First-principles data

Crystal & Symmetry & Case & measured & Method & Remark & Result \\
\hline
HfZr2N3 & I4/mmm & (001) surface, 6.9 Å film & - & rev-vdW-DF2 & - & density of states within about 0.2 eV of the Fermi energy 0.372 states/eV per atom \\
2H-tantalum disulphide & - & neutral vacancy on the S sublattice (V$_{S}$), 24-atom cell & - & PBE & doubtful & density of states within about 0.4 eV of the Fermi energy 0.492 states/eV per atom \\
MgCu2-type dysprosium dialuminide & - & - & - & LDA & doubtful & density of states within about 0.4 eV of the Fermi energy 1.751 states/eV per atom; spin polarization around the Fermi energy -73.17 % \\
GeSe$_{4}$Sn & C2/m & - & - & MACE-MPA-0+D3(BJ) (machine-learned potential) & - & cell volume per atom 23.5 Å³/atom \\
AlGa2N3 & Fmm2 & - & - & r2SCAN+rVV10 & - & unit-cell parameter a 5.677 Å; lattice parameter b 9.845 Å; c-axis lattice parameter 5.325 Å; ρ$_{calc}$ 4.651 g/cm3; avg. NN distance r$_{NN}$ 1.818 Å; mean interlayer distance 2.839 Å \\
AgCs$_{2}$F$_{6}$Rb & Fm$\bar{3}$m & neutral vacancy on the Ag sublattice (V$_{Ag}$), 40-atom cell, from the pure elements & - & PBE & - & energy of formation 5.15 eV \\
Si3H & - & sheet, with F for the outermost H & - & HSE06 & - & ionization potential 7.15 eV \\
ThCr2Si2-type As$_{2}$BaRu$_{2}$ & I4/mmm & - & - & PBEsol & - & density of states within about 0.2 eV of the Fermi energy 0.370 states/eV per atom \\
MnFe2 & Fmmm & (001) surface, 5.9 Å film & - & PBE & - & net magnetization 1.81 μ_B/atom \\
WMoS2Se2 & P3m1 & neutral S vacancy (site 2 of 4), 36-atom cell, from the pure elements & - & PBE & doubtful: it includes the strain energy of another functional's geometry & energy of formation 2.83 eV \\
CoNi$_{3}$Si$_{8}$ & Pmmm & Sb substituting for Si (Sb$_{Si}$) (next to 1 Co and 3 Ni), 1 in 16 & - & PET-OMAD-S (machine-learned potential) & - & substitution energy E$_{sub}$ 1.98 eV \\
TaVF & Cm & (010) surface, 4.6 Å film & - & PBEsol & - & vacuum work function 3.35 eV \\
CaF2 & Pnma & (010) surface, 7.1 Å film & - & PBE & - & electron affinity 1.27 eV \\
CdMgO$_{4}$Zn$_{2}$(010) & Amm2 & 4.0 Å film & - & PBE & - & γ$_{surf}$ 2.37 J/m2 \\
AlAs$_{3}$BIn(100) & Imm2 & 7.6 Å film & - & HSE06 & doubtful: the step to a band edge, which was taken from another method's bands, may not hold here & calculated VBM–CBM gap 0.35 eV \\
AlAs$_{2}$Ga$_{2}$Sb & P3m1 & neutral native Sb interstitial (Sb$_{i}$), 24-atom cell, from the pure elements & - & PBEsol+D3(BJ) & doubtful: it includes the strain energy of another functional's geometry & energy of formation 2.34 eV \\
SSeW & P$\bar{3}$m1 & two-dimensional structure, 4 layers & - & PET-OMat-S+D3(BJ) (machine-learned potential) & - & cleavage energy 0.60 J/m2 \\
yttrium orthoscandate (YScO$_{3}$) & R32 & - & YScO3 (phase not stated): band gap 5.8 eV (film, co-sputtered on Ge) & HSE06 & - & calculated largest energy gap near the Fermi level 6.183 eV; calculated E$_{gap}$ (HOMO-LUMO) 6.183 eV \\
AsIn$_{2}$P(001) & P2$_{1}$3 & 11.1 Å film & - & HSE06 & - & calculated min. direct gap 1.092 eV \\
cubic Laves phase V$_{2}$Zr & - & neutral H at an interstitial site (H$_{i}$), 24-atom cell, V-rich & - & r2SCAN & - & energy of formation -0.90 eV \\
WMoSeTe3 & P3m1 & Cl substituting for Se, 1 in 4 & - & optB88-vdW & doubtful: it includes the strain energy of another functional's geometry & substitution energy E$_{sub}$ 0.40 eV \\
In3GaTe2Se2 & P3m1 & - & - & MACE-MPA-0+D3(BJ) (machine-learned potential) & - & elastic stiffness coefficient c$_{44}$ 6.92 GPa; Hill-averaged Poisson ratio 0.301 \\
hexagonal diamond elemental silicon & P6$_{3}$/mmc & - & Si (diamond structure, Fd-3m): bulk modulus 102 GPa (single crystal) & Tersoff (force field) & - & bulk modulus K 99 GPa \\
O$_{4}$VW & Cmmm & - & - & PBEsol & not the ground state & cell volume per atom 10.4 Å³/atom \\
magnesium germanium nitride (MgGeN$_{2}$) & P3m1 & neutral vacancy on the Mg sublattice (V$_{Mg}$), 36-atom cell & - & PBEsol & doubtful & net spin magnetisation per cell 2 μ_B \\
PtPI & P3m1 & sheet, 1 layer & - & PBE+D3(BJ) & - & avg. NN distance r$_{NN}$ 2.553 Å; thickness between the outermost atoms 3.101 Å; unit-cell parameter a 3.629 Å \\
AsGaSc$_{2}$Ta$_{2}$ & F222 & - & - & PBE & without LO-TO splitting & highest phonon wavenumber at q = 0 (without LO–TO splitting) 289 cm⁻¹ \\
AlBIn$_{2}$N$_{4}$ & Cm & - & - & PBE & - & average nearest-neighbor distance around Al (CN = 4) 1.945 Å; average nearest-neighbor distance around B (CN = 4) 1.724 Å \\
N$_{3}$NbTi$_{2}$(001) & I4/mmm & 12.8 Å film & - & PBEsol & - & avg. NN distance r$_{NN}$ 2.074 Å; film thickness (nucleus to nucleus) 10.84 Å; min. internuclear distance 2.000 Å \\
AsGa$_{2}$In$_{4}$P$_{5}$ & Cm & - & - & r2SCAN & - & conduction-band effective mass 0.08 m0 \\
CoNiRuSi$_{8}$V & Cm & - & - & PBE & - & ρ$_{calc}$ 4.859 g/cm3; avg. NN distance r$_{NN}$ 2.337 Å; unit-cell parameter a 14.45 Å; lattice parameter b 3.698 Å; c-axis lattice parameter 6.404 Å; interaxial angle β in the conventional cell 99.13 deg \\
AsMn$_{2}$P(010) & Pmc2$_{1}$ & 11.8 Å film & - & PET-OMat-S (machine-learned potential) & - & γ$_{surf}$ 1.76 J/m2 \\